First-principles data

Calculations on a (10-10) slab of MgCdTe2 in #156 (MgTe-terminated, with CdTe beneath and, on the other side, CdTe-terminated, with MgTe beneath) with r2SCAN+rVV10 yield a surface energy averaged over both terminations of 0.38 J m⁻² and a half the trace of the mean surface stress tensor (tensile positive) of 0.2 N/m. With DFT (r2SCAN), we obtain for a (103) slab of YPd5Al2 in #139 (terminated by half a layer of Al, with Pd beneath) a workfunction of 3.69 eV. With r2SCAN with HSE06 band edges, we obtain for F incorporated on the O sublattice (F_{O}) in Li7NbO6 in #146 (Wyckoff position 9b at (0.05, 0.68, 0.1)) (remark: The perfect crystal gains by a distortion that a defect or a carrier set off in another calculation, so it is probably unstable at 0 K, and these numbers are for the undistorted form) a no. of unpaired e⁻ (charge +1) of 0.00 and a no. of unpaired e⁻ (charge 0) of 1. Calculations on a self-trapped hole polaron in Sr4AlNbO8 in #14 with DFT (r2SCAN) yield a trapping energy of 0.84 eV, an energy level above the valence band maximum of 1.98 eV and a lattice distortion energy of 1.14 eV. Calculations on CoPd2Se2 in #72 with DFT (r2SCAN) yield a volume per atom of 16.0 Å^3/atom. Calculations on an Al self-interstitial (Al_{i}) in Al2MoO6 in #136 with hybrid DFT (HSE06) yield a (+2/+3) thermodynamic transition level above the valence band edge of 1.67 eV and a (+2/+3) thermodynamic transition level below the conduction band edge of 0.53 eV. Calculations on the Ge–Sn complex (Ge_{Si}–Sn_{Si}) in diamond cubic Si in #227 with hybrid DFT (HSE06) (remark: shallow levels aren't counted) yield a stable charge state for all Fermi levels in the gap of 0 e. Calculations on Al incorporated on the Mg sublattice (Al_{Mg}) in MgZnTe2 in #115 (at the allowed chemical potentials that minimize its formation energy) with r2SCAN+rVV10 with HSE06 band edges (remark: further charges may be stable) yield a defect formation energy ΔHD,q (q = +1, EF = EV) of -1.25 eV and a defect formation energy ΔHD,q (q = -1, EF = EV) of 3.68 eV.